Calculated properties

reaction Co(CO)4(g) + SiH3CH3(g) → CoSi(s) + 4 CO(g) + 3/2 H2(g) + CH3(g)
functional: rev-vdW-DF2
remark: this method missed its lab check, putting depositions too far uphill
ΔE_rxn (electronic): 3.18 eV
Gibbs free energy change at 200 °C for gaseous reactants and products each at 1 bar: 0.13 eV
Gibbs free energy change at 300 °C for gaseous reactants and products each at 1 bar: -0.44 eV
Gibbs free energy change at 400 °C for gaseous reactants and products each at 1 bar: -1.00 eV

net reaction Mo(CH₂CHCH₂)₄(gas) + 12 HCOOH(gas) → Mo(solid) + 24 CO(gas) + 22 H₂(gas)
functional: rev-vdW-DF2
remark: this method missed its lab check, putting depositions too far uphill
ΔE_rxn (electronic): 29.00 eV
Gibbs free energy change at 200 °C for gaseous reactants and products each at 1 bar: 1.53 eV
Gibbs free energy change at 300 °C for gaseous reactants and products each at 1 bar: -3.03 eV
Gibbs free energy change at 400 °C for gaseous reactants and products each at 1 bar: -7.63 eV

the reaction Nb(CH3)3Cl2(g) + 6 SiH3Cl(g) → NbSi2(s) + 3 SiH2Cl2(g) + SiCl2(g) + 9/2 H2(g) + 3 CH4(g)
functional: RPBE//rev-vdW-DF2
remark: this method missed its lab check, putting depositions too far uphill
ΔE_rxn (electronic): -3.31 eV
Gibbs free energy change at 200 °C for gaseous reactants and products each at 1 bar: -5.39 eV
Gibbs free energy change at 300 °C for gaseous reactants and products each at 1 bar: -5.82 eV
Gibbs free energy change at 400 °C for gaseous reactants and products each at 1 bar: -6.25 eV

the reaction Sc(Me-amd)Cp2(g) + 3 Al(CH3CH(CH2)CH3)3(g) → Al3Sc(s) + 2 CpH(g) + 3 CH3CH(CH3)CH3(g) + 6 CH3C(CH2)CH3(g) + CH3CHNCH3(g) + HCN(g) + H2(g), Me-amd: N,N'-dimethylacetamidinate
functional: optB88-vdW//rev-vdW-DF2
remark: this method missed its lab check, putting depositions too far uphill
ΔE_rxn (electronic): 6.93 eV
Gibbs free energy change at 200 °C for gaseous reactants and products each at 1 bar: -1.02 eV
Gibbs free energy change at 300 °C for gaseous reactants and products each at 1 bar: -2.51 eV
Gibbs free energy change at 400 °C for gaseous reactants and products each at 1 bar: -3.99 eV

reaction Ru(cymene)(chd)(g) + 32 O3(g) → Ru(s) + 16 CO2(g) + 11 H2(g) + 32 O2(g), chd: 1,3-cyclohexadiene, cymene: p-cymene
functional: r²SCAN+rVV10//rev-vdW-DF2
remark: this method missed its lab check, putting depositions too far uphill
ΔE_rxn (electronic): -117.92 eV
Gibbs free energy change at 200 °C for gaseous reactants and products each at 1 bar: -136.31 eV
Gibbs free energy change at 300 °C for gaseous reactants and products each at 1 bar: -139.84 eV
Gibbs free energy change at 400 °C for gaseous reactants and products each at 1 bar: -143.34 eV

reaction TiI4(g) + 4 SiHCl3(g) + 2 H2(g) → TiSi2(s) + 2 SiCl4(g) + 4 HCl(g) + 4 HI(g)
functional: rev-vdW-DF2
remark: this method missed its lab check, putting depositions too far uphill
ΔE_rxn (electronic): 5.77 eV
Gibbs free energy change at 200 °C for gaseous reactants and products each at 1 bar: 3.88 eV
Gibbs free energy change at 300 °C for gaseous reactants and products each at 1 bar: 3.53 eV
Gibbs free energy change at 400 °C for gaseous reactants and products each at 1 bar: 3.17 eV

reaction 1/3 Ru(s) + Zn(C2H5)2(g) → 1/3 RuZn3(s) + 3/2 C(s) + 5/2 CH4(g)
functional: RPBE//rev-vdW-DF2
remark: this method missed its lab check, putting depositions too far uphill
ΔE_rxn (electronic): -2.00 eV
Gibbs free energy change at 200 °C for gaseous reactants and products each at 1 bar: -2.76 eV
Gibbs free energy change at 300 °C for gaseous reactants and products each at 1 bar: -2.90 eV
Gibbs free energy change at 400 °C for gaseous reactants and products each at 1 bar: -3.03 eV

reaction NiCp(NO)(g) + 2/3 Si3H8(g) → NiSi2(s) + CpH(g) + 13/6 H2(g) + NO(g)
functional: r²SCAN+rVV10//rev-vdW-DF2
remark: this method missed its lab check, putting depositions too far uphill
ΔE_rxn (electronic): -0.73 eV
Gibbs free energy change at 200 °C for gaseous reactants and products each at 1 bar: -2.14 eV
Gibbs free energy change at 300 °C for gaseous reactants and products each at 1 bar: -2.41 eV
Gibbs free energy change at 400 °C for gaseous reactants and products each at 1 bar: -2.69 eV

reaction 27/2 Mo3Si(s) + Mo((CH3)3CN)2(N(CH3)2)2(g) → 7/2 Mo5Si3(s) + Si3N4(s) + 12 Mo2C(s) + 15 H2(g)
functional: RPBE//rev-vdW-DF2
remark: this method missed its lab check, putting depositions too far uphill
ΔE_rxn (electronic): 0.75 eV
Gibbs free energy change at 200 °C for gaseous reactants and products each at 1 bar: -10.21 eV
Gibbs free energy change at 300 °C for gaseous reactants and products each at 1 bar: -11.78 eV
Gibbs free energy change at 400 °C for gaseous reactants and products each at 1 bar: -13.39 eV

reaction CoCl2(g) + H2O(g) → Co(s) + 1/2 O2(g) + 2 HCl(g)
functional: r²SCAN+rVV10//rev-vdW-DF2
remark: this method missed its lab check, putting depositions too far uphill
ΔE_rxn (electronic): 1.58 eV
Gibbs free energy change at 200 °C for gaseous reactants and products each at 1 bar: 1.31 eV
Gibbs free energy change at 300 °C for gaseous reactants and products each at 1 bar: 1.29 eV
Gibbs free energy change at 400 °C for gaseous reactants and products each at 1 bar: 1.26 eV

overall reaction WCl₆(g) + 5 SiH₂I₂(g) = WSi₂(s) + 3 SiCl₂(g) + 10 HI(g)
functional: RPBE//rev-vdW-DF2
remark: this method missed its lab check, putting depositions too far uphill
ΔE_rxn (electronic): 5.71 eV
Gibbs free energy change at 200 °C for gaseous reactants and products each at 1 bar: 0.61 eV
Gibbs free energy change at 300 °C for gaseous reactants and products each at 1 bar: -0.33 eV
Gibbs free energy change at 400 °C for gaseous reactants and products each at 1 bar: -1.26 eV

reaction Rh(EtCp)(cod)(g) + 39/2 H2(g) → Rh(s) + 15 CH4(g), cod: 1,5-cyclooctadiene
functional: RPBE//rev-vdW-DF2
remark: this method missed its lab check, putting depositions too far uphill
ΔE_rxn (electronic): -17.35 eV
Gibbs free energy change at 200 °C for gaseous reactants and products each at 1 bar: -12.62 eV
Gibbs free energy change at 300 °C for gaseous reactants and products each at 1 bar: -12.20 eV
Gibbs free energy change at 400 °C for gaseous reactants and products each at 1 bar: -11.72 eV

the reaction 0.04255 W(s) + WO2Cl2(g) → 0.03191 W17O47(s) + 1/2 WOCl4(g)
functional: r²SCAN+rVV10//rev-vdW-DF2
remark: this method missed its lab check, putting depositions too far uphill
ΔE_rxn (electronic): -1.06 eV
Gibbs free energy change at 200 °C for gaseous reactants and products each at 1 bar: -0.49 eV
Gibbs free energy change at 300 °C for gaseous reactants and products each at 1 bar: -0.38 eV
Gibbs free energy change at 400 °C for gaseous reactants and products each at 1 bar: -0.27 eV

reaction TiBr4(g) + 7/4 N2H4(g) → TiN(s) + 3/4 N2(g) + 4 HBr(g) + NH3(g)
functional: optB88-vdW//rev-vdW-DF2
remark: this method missed its lab check, putting depositions too far uphill
ΔE_rxn (electronic): -0.07 eV
Gibbs free energy change at 200 °C for gaseous reactants and products each at 1 bar: -2.46 eV
Gibbs free energy change at 300 °C for gaseous reactants and products each at 1 bar: -2.84 eV
Gibbs free energy change at 400 °C for gaseous reactants and products each at 1 bar: -3.21 eV

reaction 31/2 [NiCl2]2(g) + 7 H2(g) + 12 SiH4(g) → Ni31Si12(s) + 62 HCl(g)
functional: RPBE//rev-vdW-DF2
remark: this method missed its lab check, putting depositions too far uphill
ΔE_rxn (electronic): -39.38 eV
Gibbs free energy change at 200 °C for gaseous reactants and products each at 1 bar: -51.38 eV
Gibbs free energy change at 300 °C for gaseous reactants and products each at 1 bar: -53.80 eV
Gibbs free energy change at 400 °C for gaseous reactants and products each at 1 bar: -56.25 eV

the reaction N2H4(g) → 2 H2(g) + N2(g)
functional: RPBE//rev-vdW-DF2
remark: not checked against measurements
ΔE_rxn (electronic): -0.40 eV
Gibbs free energy change at 200 °C for gaseous reactants and products each at 1 bar: -2.07 eV
Gibbs free energy change at 300 °C for gaseous reactants and products each at 1 bar: -2.32 eV
Gibbs free energy change at 400 °C for gaseous reactants and products each at 1 bar: -2.57 eV

reaction Ta(CH₃O)₅(g) + 2/3 Si₃H₈(g) → TaSi₂(s) + 5 CO(g) + 61/6 H₂(g), per Ta(CH₃O)₅ consumed
functional: optB88-vdW//rev-vdW-DF2
remark: this method missed its lab check, putting depositions too far uphill
ΔE_rxn (electronic): 10.16 eV
Gibbs free energy change at 200 °C for gaseous reactants and products each at 1 bar: 0.19 eV
Gibbs free energy change at 300 °C for gaseous reactants and products each at 1 bar: -1.48 eV
Gibbs free energy change at 400 °C for gaseous reactants and products each at 1 bar: -3.15 eV

reaction 11 AlH3(N(CH3)3)(g) + RuF5(g) → RuAl6(s) + 5 AlF(g) + 11 N(CH3)3(g) + 33/2 H2(g)
functional: rev-vdW-DF2
remark: this method missed its lab check, putting depositions too far uphill
ΔE_rxn (electronic): -6.13 eV
Gibbs free energy change at 200 °C for gaseous reactants and products each at 1 bar: -19.18 eV
Gibbs free energy change at 300 °C for gaseous reactants and products each at 1 bar: -21.70 eV
Gibbs free energy change at 400 °C for gaseous reactants and products each at 1 bar: -24.25 eV

Ir deposition reaction Ir(CH₂CHCH₂)₃ (g) + 51/2 O₃ (g) → Ir (s) + 9 CO₂ (g) + 51/2 O₂ (g) + 15/2 H₂O (g)
functional: optB88-vdW//rev-vdW-DF2
remark: this method missed its lab check, putting depositions too far uphill
ΔE_rxn (electronic): -89.44 eV
Gibbs free energy change at 200 °C for gaseous reactants and products each at 1 bar: -99.66 eV
Gibbs free energy change at 300 °C for gaseous reactants and products each at 1 bar: -101.89 eV
Gibbs free energy change at 400 °C for gaseous reactants and products each at 1 bar: -104.07 eV

reaction 1/2 [NiCl2]2(g) + 3/4 Si2H6(g) → NiSi(s) + 1/2 SiCl4(g) + 9/4 H2(g)
functional: optB88-vdW//rev-vdW-DF2
remark: this method missed its lab check, putting depositions too far uphill
ΔE_rxn (electronic): -3.51 eV
Gibbs free energy change at 200 °C for gaseous reactants and products each at 1 bar: -4.03 eV
Gibbs free energy change at 300 °C for gaseous reactants and products each at 1 bar: -4.12 eV
Gibbs free energy change at 400 °C for gaseous reactants and products each at 1 bar: -4.22 eV

reaction MoBr₄(g) + 8 SiH₂I₂(g) → MoSi₂(s) + 4 SiI₄(g) + 2 SiBr₂(g) + 8 H₂(g)
functional: RPBE//rev-vdW-DF2
remark: this method missed its lab check, putting depositions too far uphill
ΔE_rxn (electronic): -0.10 eV
Gibbs free energy change at 200 °C for gaseous reactants and products each at 1 bar: -2.38 eV
Gibbs free energy change at 300 °C for gaseous reactants and products each at 1 bar: -2.79 eV
Gibbs free energy change at 400 °C for gaseous reactants and products each at 1 bar: -3.21 eV

reaction Cu(acac)2(g) + 28/9 Al(CH3)3(g) → CuAl2(s) + 10/9 Al(acac)(CH3)2(g) + 8/9 CH2CCHCCH(g) + 16/9 CO(g) + 4/3 H2(g) + 16/3 CH4(g), acac: acetylacetonate
functional: rev-vdW-DF2
remark: this method missed its lab check, putting depositions too far uphill
ΔE_rxn (electronic): -0.20 eV
Gibbs free energy change at 200 °C for gaseous reactants and products each at 1 bar: -4.09 eV
Gibbs free energy change at 300 °C for gaseous reactants and products each at 1 bar: -4.80 eV
Gibbs free energy change at 400 °C for gaseous reactants and products each at 1 bar: -5.50 eV

reaction 5 MoO2Cl2(g) + 22 SiHCl3(g) → Mo5Si3(s) + 19 SiCl4(g) + H2(g) + 10 H2O(g)
functional: r²SCAN+rVV10//rev-vdW-DF2
remark: this method missed its lab check, putting depositions too far uphill
ΔE_rxn (electronic): -9.58 eV
Gibbs free energy change at 200 °C for gaseous reactants and products each at 1 bar: -8.06 eV
Gibbs free energy change at 300 °C for gaseous reactants and products each at 1 bar: -8.03 eV
Gibbs free energy change at 400 °C for gaseous reactants and products each at 1 bar: -7.99 eV

reaction Ru(acac)3(g) → Ru(s) + 27/4 C(s) + 3 CO2(g) + 21/4 CH4(g), acac: acetylacetonate
functional: rev-vdW-DF2
remark: this method missed its lab check, putting depositions too far uphill
ΔE_rxn (electronic): -4.47 eV
Gibbs free energy change at 200 °C for gaseous reactants and products each at 1 bar: -9.47 eV
Gibbs free energy change at 300 °C for gaseous reactants and products each at 1 bar: -10.40 eV
Gibbs free energy change at 400 °C for gaseous reactants and products each at 1 bar: -11.32 eV

reaction 2/3 Ru3(CO)12(g) + 3 SiH4(g) → Ru2Si3(s) + 8 CO(g) + 6 H2(g)
functional: r²SCAN+rVV10//rev-vdW-DF2
remark: this method missed its lab check, putting depositions too far uphill
ΔE_rxn (electronic): 3.20 eV
Gibbs free energy change at 200 °C for gaseous reactants and products each at 1 bar: -3.92 eV
Gibbs free energy change at 300 °C for gaseous reactants and products each at 1 bar: -5.27 eV
Gibbs free energy change at 400 °C for gaseous reactants and products each at 1 bar: -6.61 eV

reaction 2 Ni(acac)2(g) + SiHCl3(g) + 15 H2(g) → Ni2Si(s) + 10 C2H4(g) + 3 HCl(g) + 8 H2O(g), acac: acetylacetonate
functional: rev-vdW-DF2
remark: this method missed its lab check, putting depositions too far uphill
ΔE_rxn (electronic): 1.84 eV
Gibbs free energy change at 200 °C for gaseous reactants and products each at 1 bar: -0.67 eV
Gibbs free energy change at 300 °C for gaseous reactants and products each at 1 bar: -1.53 eV
Gibbs free energy change at 400 °C for gaseous reactants and products each at 1 bar: -2.33 eV

reaction RhH(PF3)4(g) + 1/2 Si2H6(g) → RhSi(s) + 4 PF3(g) + 2 H2(g)
functional: RPBE//rev-vdW-DF2
remark: this method missed its lab check, putting depositions too far uphill
ΔE_rxn (electronic): -0.10 eV
Gibbs free energy change at 200 °C for gaseous reactants and products each at 1 bar: -3.41 eV
Gibbs free energy change at 300 °C for gaseous reactants and products each at 1 bar: -4.02 eV
Gibbs free energy change at 400 °C for gaseous reactants and products each at 1 bar: -4.64 eV

reaction 8 IrSi(s) + Si2H6(g) → 2 Ir4Si5(s) + 3 H2(g)
functional: r²SCAN+rVV10//rev-vdW-DF2
remark: not checked against measurements
ΔE_rxn (electronic): -1.64 eV
Gibbs free energy change at 200 °C for gaseous reactants and products each at 1 bar: -2.42 eV
Gibbs free energy change at 300 °C for gaseous reactants and products each at 1 bar: -2.56 eV
Gibbs free energy change at 400 °C for gaseous reactants and products each at 1 bar: -2.71 eV

reaction 3 Mo(CO)6(g) + 1/2 Si2H6(g) → Mo3Si(s) + 18 CO(g) + 3/2 H2(g)
functional: RPBE//rev-vdW-DF2
remark: this method missed its lab check, putting depositions too far uphill
ΔE_rxn (electronic): 12.34 eV
Gibbs free energy change at 200 °C for gaseous reactants and products each at 1 bar: 0.59 eV
Gibbs free energy change at 300 °C for gaseous reactants and products each at 1 bar: -1.64 eV
Gibbs free energy change at 400 °C for gaseous reactants and products each at 1 bar: -3.84 eV

reaction 2 PtF6(g) + SiH2I2(g) → Pt2Si(s) + 6 F2(g) + H2(g) + I2(g)
functional: r²SCAN+rVV10//rev-vdW-DF2
remark: this method missed its lab check, putting depositions too far uphill
ΔE_rxn (electronic): 15.27 eV
Gibbs free energy change at 200 °C for gaseous reactants and products each at 1 bar: 11.99 eV
Gibbs free energy change at 300 °C for gaseous reactants and products each at 1 bar: 11.36 eV
Gibbs free energy change at 400 °C for gaseous reactants and products each at 1 bar: 10.73 eV

reaction TiBr4(g) + 7/3 Al(CH3)3(g) + 7/2 H2(g) → TiAl(s) + 4/3 AlBr3(g) + 7 CH4(g)
functional: optB88-vdW//rev-vdW-DF2
remark: this method missed its lab check, putting depositions too far uphill
ΔE_rxn (electronic): -4.28 eV
Gibbs free energy change at 200 °C for gaseous reactants and products each at 1 bar: -3.96 eV
Gibbs free energy change at 300 °C for gaseous reactants and products each at 1 bar: -4.01 eV
Gibbs free energy change at 400 °C for gaseous reactants and products each at 1 bar: -4.03 eV

reaction 2 Rh(acac)(CO)2(g) + 11 AlH3(N(CH3)3)(g) → Rh2Al9(s) + 2 AlH2(acac)(g) + 11 N(CH3)3(g) + 4 CO(g) + 29/2 H2(g), acac: acetylacetonate
functional: RPBE//rev-vdW-DF2
remark: this method missed its lab check, putting depositions too far uphill
ΔE_rxn (electronic): -7.23 eV
Gibbs free energy change at 200 °C for gaseous reactants and products each at 1 bar: -18.96 eV
Gibbs free energy change at 300 °C for gaseous reactants and products each at 1 bar: -21.21 eV
Gibbs free energy change at 400 °C for gaseous reactants and products each at 1 bar: -23.48 eV